Simulation summary

Compound, Space group, Functional, Result
MgH₂Cl₂, C2/m, r2SCAN+rVV10, in-plane conduction-band effective mass 0.39 mₑ; electron effective mass for density of states calculations 0.50 mₑ; CB effective density of states at room temperature 9e+18 cm⁻³; splitting between the lowest and second-lowest conduction bands 0.97 eV; effective mass of a hole (m*h) 4.1 mₑ; in-plane hole effective mass 3.8 mₑ
MnSbS₂Br, C2/m, r2SCAN+rVV10, in-plane conduction-band effective mass 0.37 mₑ; electron effective mass for density of states calculations 1.5 mₑ; CB effective density of states at room temperature 4.7e+19 cm⁻³; energy difference from the first conduction band to the next with the same spin 0.31 eV; effective mass of a hole (m*h) 0.86 mₑ; in-plane hole effective mass 1.2 mₑ
MgCa₅Cl₁₂, C2/m, r2SCAN+rVV10, in-plane conduction-band effective mass 0.96 mₑ; electron effective mass for density of states calculations 3.7 mₑ; CB effective density of states at room temperature 1.8e+20 cm⁻³; splitting between the lowest and second-lowest conduction bands 0.10 eV; effective mass of a hole (m*h) 1.7 mₑ; in-plane hole effective mass 3.5 mₑ
NiN₂S₂, C2/m, r2SCAN+rVV10, in-plane conduction-band effective mass 0.64 mₑ; electron effective mass for density of states calculations 6.3 mₑ; CB effective density of states at room temperature 4e+20 cm⁻³; splitting between the lowest and second-lowest conduction bands 0.43 eV; effective mass of a hole (m*h) 1.1 mₑ; in-plane hole effective mass 0.76 mₑ
TlBrF, Pm, r2SCAN+rVV10, in-plane conduction-band effective mass 0.78 mₑ; electron effective mass for density of states calculations 1.4 mₑ; CB effective density of states at room temperature 4.1e+19 cm⁻³; splitting between the lowest and second-lowest conduction bands 2.92 eV; effective mass of a hole (m*h) 1.0 mₑ; in-plane hole effective mass 2.8 mₑ
HgBiO₂Br, P2₁/m, r2SCAN+rVV10, in-plane conduction-band effective mass 1.2 mₑ; electron effective mass for density of states calculations 0.80 mₑ; CB effective density of states at room temperature 1.8e+19 cm⁻³; splitting between the lowest and second-lowest conduction bands 1.14 eV; effective mass of a hole (m*h) 2.1 mₑ; in-plane hole effective mass 2.2 mₑ
CeS₂Cl₅, P1, r2SCAN+rVV10, "in-plane conduction-band effective mass 2.7 mₑ; electron effective mass for density of states calculations 4.1 mₑ; CB effective density of states at room temperature 2.1e+20 cm⁻³; energy difference from the first conduction band to the next with the same spin 0.22 eV; opposite-spin CB edge relative to the overall CB minimum 0.00 eV; m*_DOS,h 21 mₑ"
LiPtBr4, P21/c, r2SCAN+rVV10, in-plane conduction-band effective mass 6.0 mₑ; electron effective mass for density of states calculations 8.1 mₑ; CB effective density of states at room temperature 5.8e+20 cm⁻³; energy difference from the first conduction band to the next with the same spin 0.00 eV; effective mass of a hole (m*h) 9.8 mₑ; in-plane hole effective mass 7.7 mₑ
C₆H₈BaN₆O₈, P-1, r2SCAN+rVV10, in-plane conduction-band effective mass 4.6 mₑ; electron effective mass for density of states calculations 7.9 mₑ; CB effective density of states at room temperature 5.6e+20 cm⁻³; splitting between the lowest and second-lowest conduction bands 0.04 eV; effective mass of a hole (m*h) 26 mₑ; in-plane hole effective mass 25 mₑ
RhCuF₅, C2/c, r2SCAN+rVV10, in-plane conduction-band effective mass 28 mₑ; electron effective mass for density of states calculations 17 mₑ; CB effective density of states at room temperature 1.8e+21 cm⁻³; energy difference from the first conduction band to the next with the same spin 0.00 eV; effective mass of a hole (m*h) 5.0 mₑ; in-plane hole effective mass 3.3 mₑ
Cd2At3Br, Pmm2, r2SCAN+rVV10, in-plane conduction-band effective mass 0.18 mₑ; electron effective mass for density of states calculations 0.19 mₑ; CB effective density of states at room temperature 2e+18 cm⁻³; splitting between the lowest and second-lowest conduction bands 1.59 eV; effective mass of a hole (m*h) 1.0 mₑ; in-plane hole effective mass 0.71 mₑ
NpSe2I2, C2/m, r2SCAN+rVV10, in-plane conduction-band effective mass 12 mₑ; electron effective mass for density of states calculations 8.6 mₑ; CB effective density of states at room temperature 6.3e+20 cm⁻³; energy difference from the first conduction band to the next with the same spin 0.00 eV; effective mass of a hole (m*h) 3.9 mₑ; in-plane hole effective mass 3.5 mₑ
CaHBr, Cmcm, r2SCAN+rVV10, in-plane conduction-band effective mass 0.59 mₑ; electron effective mass for density of states calculations 2.0 mₑ; CB effective density of states at room temperature 7e+19 cm⁻³; splitting between the lowest and second-lowest conduction bands 0.41 eV; effective mass of a hole (m*h) 5.0 mₑ; in-plane hole effective mass 3.8 mₑ
MgCdBr4, C2/m, r2SCAN+rVV10, in-plane conduction-band effective mass 0.31 mₑ; electron effective mass for density of states calculations 0.35 mₑ; CB effective density of states at room temperature 5.2e+18 cm⁻³; splitting between the lowest and second-lowest conduction bands 1.68 eV; effective mass of a hole (m*h) 1.6 mₑ; in-plane hole effective mass 1.2 mₑ
SI₂O₆, C2/c, r2SCAN+rVV10, in-plane conduction-band effective mass 0.57 mₑ; electron effective mass for density of states calculations 1.4 mₑ; CB effective density of states at room temperature 4.2e+19 cm⁻³; splitting between the lowest and second-lowest conduction bands 0.00 eV; effective mass of a hole (m*h) 1.6 mₑ; in-plane hole effective mass 1.7 mₑ
HgTl₂I₂F₂, C2/m, r2SCAN+rVV10, in-plane conduction-band effective mass 1.3 mₑ; electron effective mass for density of states calculations 5.2 mₑ; CB effective density of states at room temperature 3e+20 cm⁻³; splitting between the lowest and second-lowest conduction bands 1.72 eV; effective mass of a hole (m*h) 1.2 mₑ; in-plane hole effective mass 0.95 mₑ
AuSbSe, Pc, r2SCAN+rVV10, in-plane conduction-band effective mass 0.39 mₑ; electron effective mass for density of states calculations 0.93 mₑ; CB effective density of states at room temperature 2.3e+19 cm⁻³; splitting between the lowest and second-lowest conduction bands 0.24 eV; effective mass of a hole (m*h) 0.53 mₑ; in-plane hole effective mass 0.83 mₑ
CrScO₂Br₂, Pmm2, r2SCAN+U+rVV10, in-plane conduction-band effective mass 1.4 mₑ; electron effective mass for density of states calculations 1.9 mₑ; CB effective density of states at room temperature 6.7e+19 cm⁻³; energy difference from the first conduction band to the next with the same spin 0.37 eV; opposite-spin CB edge relative to the overall CB minimum 1.26 eV; effective mass of a hole (m*h) 1.3 mₑ
MnSb₄Se₇, Cm, r2SCAN+rVV10, in-plane conduction-band effective mass 0.15 mₑ; electron effective mass for density of states calculations 0.57 mₑ; CB effective density of states at room temperature 1.1e+19 cm⁻³; energy difference from the first conduction band to the next with the same spin 0.11 eV; effective mass of a hole (m*h) 0.41 mₑ; in-plane hole effective mass 0.29 mₑ
InSe₂H, Cc, r2SCAN+rVV10, in-plane conduction-band effective mass 0.18 mₑ; electron effective mass for density of states calculations 0.18 mₑ; CB effective density of states at room temperature 1.9e+18 cm⁻³; splitting between the lowest and second-lowest conduction bands 1.54 eV; effective mass of a hole (m*h) 1.1 mₑ; in-plane hole effective mass 0.78 mₑ
Ni(IO3)2·2H2O, Pbca, r2SCAN+rVV10, in-plane conduction-band effective mass 0.53 mₑ; electron effective mass for density of states calculations 0.74 mₑ; CB effective density of states at room temperature 1.6e+19 cm⁻³; energy difference from the first conduction band to the next with the same spin 0.23 eV; effective mass of a hole (m*h) 7.7 mₑ; in-plane hole effective mass 5.2 mₑ
CdHgS₂, P2₁/m, r2SCAN+rVV10, in-plane conduction-band effective mass 0.16 mₑ; electron effective mass for density of states calculations 0.22 mₑ; CB effective density of states at room temperature 2.6e+18 cm⁻³; splitting between the lowest and second-lowest conduction bands 1.40 eV; effective mass of a hole (m*h) 0.41 mₑ; in-plane hole effective mass 0.28 mₑ
MgSb₂F₁₂, P-1, r2SCAN+rVV10, in-plane conduction-band effective mass 0.80 mₑ; electron effective mass for density of states calculations 0.79 mₑ; CB effective density of states at room temperature 1.7e+19 cm⁻³; splitting between the lowest and second-lowest conduction bands 0.96 eV; effective mass of a hole (m*h) 19 mₑ; in-plane hole effective mass 14 mₑ
Li2C2N8·2H2O, P-1, r2SCAN+rVV10, in-plane conduction-band effective mass 4.9 mₑ; electron effective mass for density of states calculations 8.8 mₑ; CB effective density of states at room temperature 6.5e+20 cm⁻³; splitting between the lowest and second-lowest conduction bands 0.16 eV; effective mass of a hole (m*h) 30 mₑ; in-plane hole effective mass 20 mₑ